Calculated properties

non-crystalline Ga2O3, Ga atom (bonded to 4 O; 3.29 Å from the defect) at an O vacancy (charge 0; the missing O was bonded to 3 Ga; nearest metals Ga at 1.4 Å, Ga at 1.7 Å, Ga at 2.3 Å, Ga at 3.3 Å and Ga at 3.4 Å)
functional: DFT-r2SCAN
remark: not checked against measurements; a learned potential made the glass; includes a lasting rearrangement of the glass; with the core hole its sign may differ
Ga 1s binding energy shift in the initial-state approximation, relative to the Ga mean in the pristine film: -0.06 eV
initial-state Ga 1s core-level binding energy shift relative to the same atom in the defect-free structure: 0.17 eV

non-crystalline In–Ga–Zn oxide with [In]:[Ga]:[Zn] = 1:1:2, Ga atom (bonded to 4 O; 3.81 Å from the defect) at interstitial H (charge +1; as a hydroxyl; nearest metals In at 2.7 Å, In at 2.8 Å, Zn at 2.9 Å, Zn at 2.9 Å and Ga at 3.1 Å)
functional: DFT-r2SCAN
remark: not checked against measurements; a learned potential made the glass; without the cell's charged background, about 0.2 eV higher per unit of positive charge; with the core hole its sign may differ
Ga 1s binding energy shift in the initial-state approximation, relative to the Ga mean in the pristine film: 0.06 eV
initial-state Ga 1s core-level binding energy shift relative to the same atom in the defect-free structure: -0.07 eV